First-principles data

With r2SCAN meta-GGA, we obtain for ZnPdScF7 (Pmmm) an enthalpy of formation of -2.68 eV per atom. With r2SCAN+U+rVV10, we obtain for TiCO3 (Cmmm) an enthalpy of formation of -2.14 eV per atom. Calculations on Ac$_2$Mn$_3$O$_9$ (#197) with r2SCAN meta-GGA yield an enthalpy of formation of -2.71 eV per atom. With r2SCAN meta-GGA, we obtain for CuRh(SO4)2 (C2/m) an enthalpy of formation of -1.14 eV per atom. With r2SCAN meta-GGA, we obtain for Y4Zn3In (R-3m) an enthalpy of formation of -0.45 eV per atom. With r2SCAN meta-GGA, we obtain for GaCr$_2$VN$_2$ (#187) an enthalpy of formation of -0.71 eV per atom. Calculations on SiAs$_2$Se$_5$ (#12) with r2SCAN+rVV10 yield an enthalpy of formation of -0.25 eV per atom. Calculations on ScZrMn$_3$Co (#186) with r2SCAN meta-GGA yield an enthalpy of formation of -0.16 eV per atom. Calculations on Cu$_8$NiTa$_{10}$F$_{60}$ (#229) with r2SCAN+U yield an enthalpy of formation of -2.96 eV per atom. With r2SCAN meta-GGA, we obtain for SrGe2Si2O7 (R-3) an enthalpy of formation of -2.56 eV per atom. Calculations on BiSnTe (#164) with r2SCAN+rVV10 yield an enthalpy of formation of -0.15 eV per atom. Calculations on ZrRe$_6$B$_3$ (#186) with r2SCAN meta-GGA yield an enthalpy of formation of -0.29 eV per atom.